Calculated properties

an isolated pair of neutral V and Fe atoms (lowest electronic state found, spin-unrestricted) was studied in scalar-relativistic r²SCAN (remark: spin-contaminated, so the true ground state's may differ), where its Nα − Nβ at R = 1.5 Å equals 1 and its Nα − Nβ at R = 1.6 Å equals 1.

Within scalar-relativistic r²SCAN, a pair of neutral Kr and Cd atoms in vacuum (lowest electronic state found, spin-unrestricted) is found to have a Nα − Nβ at R = 0.3 Å of 2, a Nα − Nβ at R = 0.35 Å of 0.00, a Nα − Nβ at R = 0.4 Å of 2, a Nα − Nβ at R = 0.45 Å of 4, a Nα − Nβ at R = 0.5 Å of 2 and a Nα − Nβ at R = 0.6 Å of 2.

Within scalar-relativistic r²SCAN, an isolated pair of neutral Ca and Hg atoms (lowest electronic state found, spin-unrestricted) is found to have a Nα − Nβ at R = 0.3 Å of 0.00, a Nα − Nβ at R = 0.35 Å of 0.00, a Nα − Nβ at R = 0.4 Å of 0.00, a Nα − Nβ at R = 0.45 Å of 0.00, a Nα − Nβ at R = 0.5 Å of 4 and a Nα − Nβ at R = 0.6 Å of 4.

a pair of neutral Ne and Sr atoms in vacuum (lowest electronic state found, spin-unrestricted) was studied in scalar-relativistic CCSD(T) (remark: unlike r2SCAN's), where its Nα − Nβ at R = 0.8 Å equals 0.00.

a pair of neutral Cr and Co atoms in vacuum (lowest electronic state found, spin-unrestricted) was studied in scalar-relativistic r²SCAN, where its Nα − Nβ at R = 1.4 Å equals 3 and its Nα − Nβ at R = 1.5 Å equals 3.

Within scalar-relativistic r²SCAN, the La + La system (two neutral atoms in free space) (lowest electronic state found, spin-unrestricted) (remark: spin-contaminated, so the true ground state's may differ) is found to have a Nα − Nβ at R = 1.3 Å of 2, a Nα − Nβ at R = 2.2 Å of 0.00 and a Nα − Nβ at R = 2.4 Å of 0.00.

Within scalar-relativistic r²SCAN, a pair of neutral Fe and Ba atoms in vacuum (lowest electronic state found, spin-unrestricted) (remark: spin-contaminated, so the true ground state's may differ) is found to have a Nα − Nβ at R = 0.4 Å of 0.00, a Nα − Nβ at R = 0.5 Å of 0.00 and a Nα − Nβ at R = 2.2 Å of 2.

Within scalar-relativistic CCSD(T), a pair of neutral Ti and Bi atoms in vacuum (lowest electronic state found, spin-unrestricted) (remark: unlike r2SCAN's) is found to have a Nα − Nβ at R = 2 Å of 1.

Within scalar-relativistic ωB97M-V, a pair of neutral Ru and Cs atoms in vacuum (lowest electronic state found, spin-unrestricted) (remark: unlike r2SCAN's) is found to have a Nα − Nβ at R = 2.4 Å of 1.

Within scalar-relativistic r²SCAN, a pair of neutral Ta and Ir atoms in vacuum (lowest electronic state found, spin-unrestricted) is found to have a Nα − Nβ at R = 0.45 Å of 2, a Nα − Nβ at R = 0.5 Å of 0.00, a Nα − Nβ at R = 0.6 Å of 2, a Nα − Nβ at R = 0.7 Å of 4, a Nα − Nβ at R = 1 Å of 2 and a Nα − Nβ at R = 1.1 Å of 2.

Within scalar-relativistic Hartree-Fock, a pair of neutral Mn and Ge atoms in vacuum (lowest electronic state found, spin-unrestricted) (remark: unlike r2SCAN's) is found to have a Nα − Nβ at R = 1.1 Å of 3, a Nα − Nβ at R = 1.2 Å of 5, a Nα − Nβ at R = 1.3 Å of 5 and a Nα − Nβ at R = 1.5 Å of 5.

a pair of neutral Fe and Pd atoms in vacuum (lowest electronic state found, spin-unrestricted) was studied in scalar-relativistic r²SCAN, where its Nα − Nβ at R = 1.3 Å equals 2, its Nα − Nβ at R = 1.4 Å equals 4, its Nα − Nβ at R = 1.5 Å equals 4, its Nα − Nβ at R = 1.6 Å equals 4, its Nα − Nβ at R = 1.8 Å equals 4 and its Nα − Nβ at R = 2 Å equals 4.